DFT results

RPBE run on B1 zirconium(III) nitride finished: density of states within about 0.2 eV of the Fermi level = 0.346 states/eV per atom, mean Fermi velocity = 9.883 10⁵ m/s
DFT (PBE) run on cubic Hf4C3N (space group #221), +2.4% biaxial strain in the (001) plane finished: density of states within about 0.2 eV of the Fermi level = 0.182 states/eV per atom, energy relative to the unstrained cell = 24.10 meV/atom, mean in-plane stress, positive in tension = 12.50 GPa